Simulation summary

A (110) slab of tantalum monoxide (space group Pm-3m, cubic) (t_film = 12.8 Å) was studied in HISS, where its density of states N(E) averaged over approximately EF ± 0.2 eV equals 0.220 states/eV per atom. Within GGA-PBEsol, a (10-10) slab of AgCePb (space group P6_3mc, hexagonal) (t_film = 8.4 Å) is found to have a density of states N(E) averaged over approximately EF ± 0.2 eV of 3.148 states/eV per atom, a spin polarisation near the Fermi level of 87.02 % and a maximum spin magnetic moment on a single atom of 0.847 Bohr magnetons. A (110) slab of As2CrMo (space group Pmc2_1, orthorhombic) (t_film = 14.5 Å) was studied in r²SCAN (remark: doubtful), where its density of states N(E) averaged over approximately EF ± 0.2 eV equals 0.555 states/eV per atom, its spin polarisation near the Fermi level equals 39.37 % and its maximum spin magnetic moment on a single atom equals 2.699 Bohr magnetons. Within r²SCAN, a (11-20) slab of C2Nb4SnZn (space group P-6m2, hexagonal) (t_film = 6.3 Å) is found to have a density of states N(E) averaged over approximately EF ± 0.2 eV of 0.677 states/eV per atom.